DFT results

Compound & Symmetry & Case & Method & Remark & Result \\
\hline
(100) EuFCl surface & P4/nmm & film 4.0 angstroms in thickness & r2SCAN & - & conduction band minimum below the vacuum level 2.06 eV \\
Sr6SeTe5 & C2/m & Cl substituting for Te (site 1 of 3), 1 in 15 & HSE06 & doubtful: it includes the strain energy of another functional's geometry & ΔE$_{sub}$ 0.36 eV \\